Calculated properties

compound; case; theory; remark; result
amorphous In-Zn oxide (In:Zn = 1:3); O atom (bonded to 5 Zn at 1.96 to 2.21 Å), defect-free, quenched sample 5; LAK on r²SCAN geometries; "such values missed their lab check; a learned potential made the glass"; ¹⁷O quadrupole coupling C_Q (eQV_zz/h) 1.94 MHz
amorphous ternary oxide containing gallium and zinc in a mole ratio of 5 to 1; "O atom (bonded to 2 Ga and 1 Zn; 3.90 Å from the defect) at interstitial H (charge -1; as a hydroxyl; nearest metals Ga at 2.3 Å, Zn at 2.4 Å, Ga at 2.6 Å, Ga at 3.1 Å and Zn at 3.2 Å)"; HSE06 on r²SCAN geometries; "such values missed their lab check; a learned potential made the glass; metals trap two of the electrons"; ¹⁷O quadrupole coupling C_Q (eQV_zz/h) 5.54 MHz
amorphous ternary oxide containing indium and gallium in a mole ratio of 1 to 1; "O atom (bonded to 3 In and 1 Ga; 3.34 Å from the defect) at an O vacancy holding one H (charge +1; as H on metal; the missing O was bonded to 3 In and 1 Ga; nearest metals In at 2.0 Å, In at 2.1 Å, Ga at 2.4 Å, In at 2.6 Å and In at 3.8 Å)"; HSE06 on r²SCAN geometries; "such values missed their lab check; a learned potential made the glass; the sign means little, as η is near 1"; ¹⁷O quadrupole coupling C_Q (eQV_zz/h) 2.67 MHz
amorphous ternary oxide containing gallium and zinc in a mole ratio of 1 to 2; "O atom (bonded to 2 Ga and 1 Zn; 3.20 Å from the defect) at interstitial H (charge -1; as a hydroxyl; nearest metals Zn at 2.4 Å, Zn at 2.4 Å, Zn at 2.7 Å, Zn at 2.9 Å and Ga at 3.3 Å)"; LAK on r²SCAN geometries; "such values missed their lab check; a learned potential made the glass; metals trap two of the electrons, and in HSE06 such forms are almost never as stable as charge +1; includes a lasting rearrangement of the glass"; ¹⁷O quadrupole coupling C_Q (eQV_zz/h) 5.00 MHz
amorphous ternary oxide containing gallium and zinc in a mole ratio of 2 to 1; "O atom (bonded to 3 Ga; 3.26 Å from the defect) at interstitial H (charge -1; as a hydroxyl; nearest metals Zn at 2.4 Å, Ga at 2.4 Å, Ga at 2.4 Å, Zn at 2.5 Å and Ga at 2.6 Å)"; r2SCAN meta-GGA; "such values missed their lab check; a learned potential made the glass; metals trap two of the electrons; includes a lasting rearrangement of the glass"; "¹⁷O quadrupole coupling C_Q (eQV_zz/h) 6.34 MHz; quadrupolar asymmetry 0.24"
amorphous ternary oxide containing indium and gallium in a mole ratio of 1 to 5; "O atom (bonded to 1 In and 2 Ga; 2.80 Å from the defect) at interstitial H (charge +1; as a hydroxyl; nearest metals Ga at 2.3 Å, Ga at 2.5 Å, Ga at 2.6 Å, Ga at 2.7 Å and Ga at 2.9 Å)"; LAK on r²SCAN geometries; "such values missed their lab check; a learned potential made the glass"; ¹⁷O quadrupole coupling C_Q (eQV_zz/h) 4.23 MHz
In2O3 (amorphous); O atom (bonded to 3 In at 2.10 to 2.11 Å), quenched sample no. 7, free of defects; LAK on r²SCAN geometries; "such values missed their lab check; a learned potential made the glass"; ¹⁷O quadrupole coupling C_Q (eQV_zz/h) 3.89 MHz
non-crystalline In–Ga–Zn oxide with [In]:[Ga]:[Zn] = 2:1:3; "O atom (bonded to 1 In and 4 Zn; 2.81 Å from the defect) at interstitial H (charge -1; as a hydroxyl; nearest metals Zn at 2.3 Å, Zn at 2.4 Å, Zn at 2.5 Å, Zn at 2.6 Å and In at 2.8 Å)"; r2SCAN meta-GGA; "such values missed their lab check; a learned potential made the glass; metals trap two of the electrons, and in HSE06 such forms are almost never as stable as charge +1; includes a lasting rearrangement of the glass"; "¹⁷O quadrupole coupling C_Q (eQV_zz/h) 3.12 MHz; quadrupolar asymmetry 0.31"
amorphous In-Ga-Zn oxide (In:Ga:Zn = 1:2:1); "O atom (bonded to 1 In, 1 Ga and 1 Zn; 3.40 Å from the defect) at interstitial H (charge +1; as a hydroxyl; nearest metals Zn at 2.4 Å, Ga at 2.4 Å, In at 2.6 Å, In at 2.6 Å and In at 2.7 Å)"; r2SCAN meta-GGA; "such values missed their lab check; a learned potential made the glass"; "¹⁷O quadrupole coupling C_Q (eQV_zz/h) 2.88 MHz; quadrupolar asymmetry 0.26"
non-crystalline In–Ga–Zn oxide with [In]:[Ga]:[Zn] = 4:1:1; "O atom (bonded to 3 In; 3.93 Å from the defect) at an O vacancy (charge 0; the missing O was bonded to 3 In; nearest metals In at 1.5 Å, In at 2.3 Å, In at 2.8 Å, In at 3.8 Å and In at 3.9 Å)"; HSE06 on r²SCAN geometries; "such values missed their lab check; a learned potential made the glass; includes a lasting rearrangement of the glass"; ¹⁷O quadrupole coupling C_Q (eQV_zz/h) 5.82 MHz
amorphous Ga-Zn oxide (Ga:Zn = 1:1); "O atom (bonded to 2 Ga and 1 Zn; 2.51 Å from the defect) at an O vacancy holding one H (charge +1; as H on metal; the missing O was bonded to 1 Ga and 2 Zn; nearest metals Zn at 1.6 Å, Zn at 1.9 Å, Ga at 2.8 Å, Ga at 3.2 Å and Ga at 3.4 Å)"; r2SCAN meta-GGA; "such values missed their lab check; a learned potential made the glass; includes a lasting rearrangement of the glass"; "¹⁷O quadrupole coupling C_Q (eQV_zz/h) 4.42 MHz; quadrupolar asymmetry 0.07"
amorphous ternary oxide containing indium and zinc in a mole ratio of 1 to 1; O atom (bonded to 2 In and 2 Zn at 1.85 to 2.36 Å), quenched sample no. 7, free of defects; LAK on r²SCAN geometries; "such values missed their lab check; a learned potential made the glass"; ¹⁷O quadrupole coupling C_Q (eQV_zz/h) 2.53 MHz
amorphous ternary oxide containing indium and zinc in a mole ratio of 2 to 1; "O atom (bonded to 3 In; 2.91 Å from the defect) at an O vacancy with one H 4.4 Å away (charge -1; as H on metal; the missing O was bonded to 2 In and 2 Zn; the metals nearest to the vacant site are In at 1.8 Å, In at 2.0 Å, Zn at 2.2 Å, Zn at 3.2 Å and In at 3.5 Å)"; r2SCAN meta-GGA; "such values missed their lab check; a learned potential made the glass; the structure isn't a minimum in HSE06; it may ionize in a larger cell; metals trap two of the electrons, and in HSE06 such forms are almost never as stable as charge +1"; "¹⁷O quadrupole coupling C_Q (eQV_zz/h) 4.82 MHz; quadrupolar asymmetry 0.37"
non-crystalline In–Ga–Zn oxide with [In]:[Ga]:[Zn] = 3:1:1; "O atom (bonded to 1 In and 2 Ga; 3.42 Å from the defect) at an O vacancy holding one H (charge +1; as H on metal; the missing O was bonded to 3 In and 1 Zn; nearest metals In at 2.1 Å, In at 2.2 Å, Zn at 2.2 Å, In at 2.4 Å and Ga at 2.9 Å)"; LAK on r²SCAN geometries; "such values missed their lab check; a learned potential made the glass"; ¹⁷O quadrupole coupling C_Q (eQV_zz/h) 4.80 MHz
non-crystalline In–Ga–Zn oxide with [In]:[Ga]:[Zn] = 3:2:1; O atom (bonded to 3 In and 1 Zn at 1.96 to 2.22 Å), quenched sample no. 5, free of defects; r²SCAN with semicore states; "such values missed their lab check; a learned potential made the glass"; ¹⁷O quadrupole coupling C_Q (eQV_zz/h) 1.81 MHz
non-crystalline In–Ga–Zn oxide with [In]:[Ga]:[Zn] = 1:1:2; O atom (bonded to 1 Ga and 3 Zn at 1.83 to 2.05 Å), quenched sample no. 7, free of defects; r²SCAN with semicore states; "such values missed their lab check; a learned potential made the glass"; ¹⁷O quadrupole coupling C_Q (eQV_zz/h) -1.90 MHz